1. Nb2CoNi3 [#194]: DFT-r2SCAN (remark: doubtful) lowest Γ-point phonon frequency excluding acoustic modes (imaginary reported as negative) 57.05 cm^-1
2. TiNi2Si3 [I4/mmm]: PET-OMat-S (machine-learned potential) lowest Γ-point phonon frequency excluding acoustic modes (imaginary reported as negative) 93.74 cm^-1